First-principles data

reaction MoCp(CO)2(NO)* → Mo(cyclo[CCHCHCHCH])(CO)2(NO)* + H* on Mo(321) precovered with 6.6 CO per nm², simulation cell of 1.67 nm² in the surface plane by harmonic transition-state theory on rev-vdW-DF2 (remark: this method missed its lab check on clean surfaces' barriers; may be too fast, as any rise to the separated fragments isn't counted) -> log10 of the forward rate constant in s⁻¹ at 200 °C -5.0, log10 of the forward rate constant in s⁻¹ at 300 °C -1.9, log10 of the forward rate constant in s⁻¹ at 400 °C 0.2, log10 of the reactive sticking coefficient at 300 °C, neglecting site blocking by the layer 0.0
MoSi2(10-11) surface reaction CH3CH2CH2CH* → CH3CH2CH2C* + H* (hexagonal crystal structure, Si-terminated slab) by harmonic transition-state theory on optB88-vdW//rev-vdW-DF2 (remark: the same calculation in rev-vdW-DF2 missed its lab check on barriers) -> log10 of the forward rate constant in s⁻¹ at 200 °C 5.6, log10 of the forward rate constant in s⁻¹ at 300 °C 6.8, log10 of the forward rate constant in s⁻¹ at 400 °C 7.8, log10 of the reverse rate coefficient in s⁻¹ per surface site at 300 °C, for unit coverages of the reacting species 7.5
the reaction HCOOH* → HCOO* + H* on Rh(211) precovered with 1.7 (Cp) per nm², 1.78 nm² cell by harmonic transition-state theory on RPBE//rev-vdW-DF2 (remark: the search may have missed a lower arrangement of the layer) -> log10 of the forward rate constant in s⁻¹ at 200 °C 11.0, log10 of the forward rate constant in s⁻¹ at 300 °C 11.3, log10 of the forward rate constant in s⁻¹ at 400 °C 11.6, log10 of the reverse rate coefficient in s⁻¹ per surface site at 300 °C, for unit coverages of the reacting species 1.9
reaction Si3H8* → SiH3SiH2* + SiH3* on Si-terminated CoSi2(111) precovered with 2.7 Me-amd per nm², 1.49 nm² cell, Me-amd: N,N'-dimethylacetamidinate by harmonic transition-state theory on r2SCAN+rVV10//rev-vdW-DF2 (remark: the same calculation in rev-vdW-DF2 missed its lab check on clean surfaces' barriers; the layer has a lower arrangement that the search missed; the barrier may be too high, as the path starts above the reactants' lowest state; the layer rearranges into a higher form than its reference, and a lower one may exist) -> log10 of the forward rate constant in s⁻¹ at 200 °C -0.1, log10 of the forward rate constant in s⁻¹ at 300 °C 1.9, log10 of the forward rate constant in s⁻¹ at 400 °C 3.4, log10 of the reactive sticking coefficient at 300 °C, neglecting site blocking by the layer -10.7
reaction Ti(N(CH3)2)2Cl2* → Ti(CH3NCH2)(N(CH3)2)Cl2* + H* on Si/Ti-terminated Ti5Si3(0001) by harmonic transition-state theory on r2SCAN+rVV10//rev-vdW-DF2 (remark: the same calculation in rev-vdW-DF2 missed its lab check on barriers; run without spin, with rev-vdW-DF2's change with spin added; the program warned about an electronic state; the barrier may be far too high, as the path may not begin at the reactant's lowest pose; it probably has a faster way to split) -> log10 of the forward rate constant in s⁻¹ at 200 °C 8.1, log10 of the forward rate constant in s⁻¹ at 300 °C 8.9, log10 of the forward rate constant in s⁻¹ at 400 °C 9.6, log10 of the reverse rate coefficient in s⁻¹ per surface site at 300 °C, for unit coverages of the reacting species -2.7, base-10 logarithm of the reactive sticking coefficient at 300 °C 0.0
fragmentation of adsorbed CHCHCHCC into CHCHCC and CH adspecies on Al-terminated Ni2Al3(10-11) by harmonic transition-state theory on RPBE//rev-vdW-DF2 -> log10 of the forward rate constant in s⁻¹ at 200 °C -3.7, log10 of the forward rate constant in s⁻¹ at 300 °C -0.8, log10 of the forward rate constant in s⁻¹ at 400 °C 1.3, log10 of the reverse rate coefficient in s⁻¹ per surface site at 300 °C, for unit coverages of the reacting species -6.6
SiH3OC(CH3)(CHC(CH3)(O))(ads) → SiH2OC(CH3)(CHC(CH3)(O))(ads) + H(ads) on Ir(100) by harmonic transition-state theory on r2SCAN+rVV10//rev-vdW-DF2 (remark: the same calculation in rev-vdW-DF2 missed its lab check on barriers; a lower, chelated state may have been missed; it probably has a faster way to split; the saddle is mainly another motion than the bond's breaking) -> log10 of the forward rate constant in s⁻¹ at 200 °C 11.7, log10 of the forward rate constant in s⁻¹ at 300 °C 11.8, log10 of the forward rate constant in s⁻¹ at 400 °C 11.9
reaction NH3* + O* → NH2* + OH* on Al-terminated NiAl(100) by harmonic transition-state theory on RPBE//rev-vdW-DF2 (remark: a lower minimum lies just before the saddle) -> log10 of the forward rate coefficient in s⁻¹ per surface site at 200 °C, for unit coverages of the reactants 11.9, log10 of the forward rate coefficient in s⁻¹ per surface site at 300 °C, for unit coverages of the reactants 11.9, log10 of the forward rate coefficient in s⁻¹ per surface site at 400 °C, for unit coverages of the reactants 11.8
the reaction Ru(CH2CHCHCH2)(PhEt)* → Ru(CH2CHCHCH)(PhEt)* + H* on Ru(0001) precovered with 7.5 O per nm², 1.59 nm² cell, PhEt: ethylbenzene by harmonic transition-state theory on RPBE//rev-vdW-DF2 (remark: an adsorbate's ring lies on the surface, and has nearly left its metal; an adsorbed state may be short-lived; the barrier may be far too high, as the path may not begin at the reactant's lowest pose; may be too fast, as any rise to the separated fragments isn't counted; the reactant is unbound in this method, so this means little) -> log10 of the forward rate constant in s⁻¹ at 200 °C 3.4, log10 of the forward rate constant in s⁻¹ at 300 °C 5.0, log10 of the forward rate constant in s⁻¹ at 400 °C 6.2
decomposition of RuF5* to RuF4* + F* on Ru/Si-terminated RuSi(110) in the CsCl structure type, preloaded with 10.3 H/nm², simulation cell of 0.97 nm² in the surface plane by harmonic transition-state theory on optB88-vdW//rev-vdW-DF2 (remark: the same calculation in rev-vdW-DF2 missed its lab check on clean surfaces' barriers; the layer rearranges into a higher form than its reference, and a lower one may exist; it may split as it lands; the barrier may be far too high, as the path may not begin at the reactant's lowest pose; the barrier may be far too high, as the top wasn't joined to the reactant; no saddle, as the path falls straight to the products; may be too fast, as any rise to the separated fragments isn't counted) -> log10 of the forward rate constant in s⁻¹ at 200 °C 4.0, log10 of the forward rate constant in s⁻¹ at 300 °C 5.3, log10 of the forward rate constant in s⁻¹ at 400 °C 6.2
the reaction Si2H6* → 2 SiH3* on Ni/Si-terminated NiSi(010) (axes b < a < c) by harmonic transition-state theory on rev-vdW-DF2 (remark: this method missed its lab check on barriers; an adsorbate has partly split) -> log10 of the forward rate constant in s⁻¹ at 200 °C 8.4, log10 of the forward rate constant in s⁻¹ at 300 °C 9.2, log10 of the forward rate constant in s⁻¹ at 400 °C 9.8
AlClI* dissociating to AlI* + Cl* on Al/Cu-terminated θ-CuAl2(101) by harmonic transition-state theory on optB88-vdW//rev-vdW-DF2 (remark: the same calculation in rev-vdW-DF2 missed its lab check on barriers; the surface itself rearranges) -> log10 of the forward rate constant in s⁻¹ at 200 °C 7.9, log10 of the forward rate constant in s⁻¹ at 300 °C 8.7, log10 of the forward rate constant in s⁻¹ at 400 °C 9.2, log10 of the reverse rate coefficient in s⁻¹ per surface site at 300 °C, for unit coverages of the reacting species 9.3